La2Ni4ZnSi3 in P-4m2; DFT (r2SCAN); electric field gradient V_zz at La: -6.01 ×10²¹ V/m²; asymmetry parameter of the electric field gradient at La: 0.05; La quadrupolar coupling constant C_Q (absolute value): 29.9 MHz; highest zero-field quadrupole resonance frequency of the La nuclei: 6.42 MHz; electric field gradient V_zz at Zn: 4.01 ×10²¹ V/m²; asymmetry parameter of the electric field gradient at Zn: 0.00
BaTeSe2 in C222; r²SCAN+rVV10; electric field gradient V_zz at Ba: 4.78 ×10²¹ V/m²; asymmetry parameter of the electric field gradient at Ba: 0.18; Ba quadrupolar coupling constant C_Q (absolute value): 27.3 MHz; highest zero-field quadrupole resonance frequency of the Ba nuclei: 13.7 MHz; electric field gradient V_zz at Te: -82.4 ×10²¹ V/m²; asymmetry parameter of the electric field gradient at Te: 0.07
monoclinic CuMn2O5 in C2/c; r²SCAN+U; electric field gradient V_zz at Cu: 9.21 ×10²¹ V/m²; asymmetry parameter of the electric field gradient at Cu: 0.87; Cu quadrupolar coupling constant C_Q (absolute value): 49.0 MHz; highest zero-field quadrupole resonance frequency of the Cu nuclei: 27.4 MHz; electric field gradient V_zz at Mn: 1.19 ×10²¹ V/m²; asymmetry parameter of the electric field gradient at Mn: 0.29
La4Cd3In in R-3m; DFT (r2SCAN); electric field gradient V_zz at In: -0.66 ×10²¹ V/m²; asymmetry parameter of the electric field gradient at In: 0.00; In quadrupolar coupling constant C_Q (absolute value): 12.3 MHz; highest zero-field quadrupole resonance frequency of the In nuclei: 2.04 MHz
Li2PtI6 in R-3; r²SCAN+rVV10; electric field gradient V_zz at Li: 0.008 ×10²¹ V/m²; asymmetry parameter of the electric field gradient at Li: 0.00; Li quadrupolar coupling constant C_Q (absolute value): 0.0076 MHz; highest zero-field quadrupole resonance frequency of the Li nuclei: 0.0038 MHz; electric field gradient V_zz at I: 77.5 ×10²¹ V/m²; asymmetry parameter of the electric field gradient at I: 0.07
tetragonal Ba2Ag4Bi3Sb in P-4m2; r²SCAN+rVV10; electric field gradient V_zz at Ba: 2.21 ×10²¹ V/m²; asymmetry parameter of the electric field gradient at Ba: 0.12; Ba quadrupolar coupling constant C_Q (absolute value): 12.6 MHz; highest zero-field quadrupole resonance frequency of the Ba nuclei: 6.33 MHz; electric field gradient V_zz at Sb: -27.8 ×10²¹ V/m²; asymmetry parameter of the electric field gradient at Sb: 0.00
CaWF5 in P21/c; r²SCAN+U; electric field gradient V_zz at Ca: -3.02 ×10²¹ V/m²; asymmetry parameter of the electric field gradient at Ca: 0.63; Ca quadrupolar coupling constant C_Q (absolute value): 2.98 MHz; highest zero-field quadrupole resonance frequency of the Ca nuclei: 0.612 MHz; electric field gradient V_zz at W: 19.8 ×10²¹ V/m²; asymmetry parameter of the electric field gradient at W: 0.22
monoclinic TlScF4 in C2/c; DFT (r2SCAN); electric field gradient V_zz at Tl: -8.78 ×10²¹ V/m²; asymmetry parameter of the electric field gradient at Tl: 0.68; electric field gradient V_zz at Sc: -3.89 ×10²¹ V/m²; asymmetry parameter of the electric field gradient at Sc: 0.03; Sc quadrupolar coupling constant C_Q (absolute value): 20.7 MHz; highest zero-field quadrupole resonance frequency of the Sc nuclei: 4.44 MHz
tetragonal YCu2Ge2 in I4/mmm; DFT (r2SCAN); electric field gradient V_zz at Y: 1.36 ×10²¹ V/m²; asymmetry parameter of the electric field gradient at Y: 0.00; electric field gradient V_zz at Cu: -0.88 ×10²¹ V/m²; asymmetry parameter of the electric field gradient at Cu: 0.00; Cu quadrupolar coupling constant C_Q (absolute value): 4.69 MHz; highest zero-field quadrupole resonance frequency of the Cu nuclei: 2.34 MHz
rhombohedral Sc4RhCu2Ag in R-3m; DFT (r2SCAN); electric field gradient V_zz at Rh: 2.70 ×10²¹ V/m²; asymmetry parameter of the electric field gradient at Rh: 0.00; electric field gradient V_zz at Cu: -0.33 ×10²¹ V/m²; asymmetry parameter of the electric field gradient at Cu: 0.00; Cu quadrupolar coupling constant C_Q (absolute value): 1.75 MHz; highest zero-field quadrupole resonance frequency of the Cu nuclei: 0.873 MHz
rhombohedral K2Sm2IrO7 in R-3c; DFT (r2SCAN); electric field gradient V_zz at K: -3.59 ×10²¹ V/m²; asymmetry parameter of the electric field gradient at K: 0.00; K quadrupolar coupling constant C_Q (absolute value): 5.24 MHz; highest zero-field quadrupole resonance frequency of the K nuclei: 2.62 MHz
cubic WFe4Ru in F-43m; DFT (r2SCAN); electric field gradient V_zz at W: 0.00 ×10²¹ V/m²; electric field gradient V_zz at Fe: -4.45 ×10²¹ V/m²; asymmetry parameter of the electric field gradient at Fe: 0.00; electric field gradient V_zz at Ru: 0.00 ×10²¹ V/m²